We ran r2SCAN+SOC on the (001) face of Pd-Au-Ag compound Pd6Au2Ag [C2/m] (d_slab = 7.9 Å) and found that its work function is 4.71 eV.

When the (11-20) face of Ba-Pt-Al compound Ba2PtAl2 [R-3m] (d_slab = 8.6 Å) is calculated with hybrid DFT (HSE06), the work function is 2.58 eV.